FeCo2NiN (space group P4/mmm) | r2SCAN | nearest-neighbour Co–N distance: 1.84 angstrom | nearest-neighbour Fe–N distance: 1.90 angstrom | nearest-neighbour Fe–Ni distance: 2.61 angstrom
FeNi3Zn (space group C2/m) | r2SCAN | plasma energy: 5.33 eV | RMS Fermi velocity: 4.59 ×10⁵ m/s | bulk resistivity × electron mean free path: 10.6 ×10⁻¹⁶ Ω m² | min. plasma freq.: 5.04 eV | maximum Drude plasma frequency: 5.57 eV | ρλ product along the best axis: 9.07 ×10⁻¹⁶ Ω m²
CaY2Si6 (space group P6/mmm) | r2SCAN | real part ε1 of the complex permittivity for 633 nm light: -17 | imaginary part of the dielectric function at 633 nm: 17
MgAlF5 (space group C2/c) | HSE06 | computed bandgap energy: 9.5 eV
Zr8ZnSn2 (space group C2/m) | r2SCAN | formation energy: -0.3 eV/atom
TaCrSi (space group P-62m) | r2SCAN | optical reflectivity R at 450 nm: 60 % | optical reflectivity R at 550 nm: 56 % | optical reflectivity R at 633 nm: 57 % | optical reflectivity R at 650 nm: 57 %
Ca2YS3 (space group Immm) | r2SCAN | Bader partial charge averaged over Ca sites: 1.45 e | Bader partial charge averaged over Y sites: 1.86 e | Bader partial charge averaged over S sites: -1.59 e
LaZrFe10 (space group Pmmm) | r2SCAN | cell volume per atom: 15 Å^3/atom